Calculated properties

| Crystal | Symmetry | Theory | Result |
|---|---|---|---|
| SrRhPdSn2 | I-4m2 | r²SCAN | electronic density of states at the Fermi level N(E$_{F}$) 0.59 per eV per atom |
| Pr$_{2}$OCl$_{3}$ | C2/m | r²SCAN+rVV10 | Pr–O nearest-neighbor distance 2.34 Å; Pr–Cl nearest-neighbor distance 2.82 Å |
| BiAu$_{3}$ | R$\bar{3}$m | r²SCAN | Fermi-level density of states g(E$_{F}$) in the presence of SOC 0.39 per eV per atom |
| C$_{8}$H$_{15}$F$_{6}$N$_{2}$P | P2$_{1}$/m | r²SCAN+rVV10 | electric field gradient (EFG) V$_{zz}$ at phosphorus nuclei 0.38 ×10²¹ V/m²; phosphorus electric field gradient (EFG) asymmetry parameter 0.09 |